Q: What does G0W0@ωB97X-D3(BJ)//ωB97X-D3(BJ) give for gaseous BF3(thf) (name: trifluoro(tetrahydrofuran)boron) (remark: not checked against measurements)?
A: The binding energy of occupied level 16, counted from the highest, with levels of like energy grouped is 21.0 eV, the binding energy of occupied level 17, counted from the highest, with levels of like energy grouped is 21.3 eV, the binding energy of occupied level 18, counted from the highest, with levels of like energy grouped is 25.1 eV, the binding energy of occupied level 19, counted from the highest, with levels of like energy grouped is 26.4 eV, the binding energy of occupied level 20, counted from the highest, with levels of like energy grouped is 33.7 eV and the binding energy of occupied level 21, counted from the highest, with levels of like energy grouped is 36.3 eV.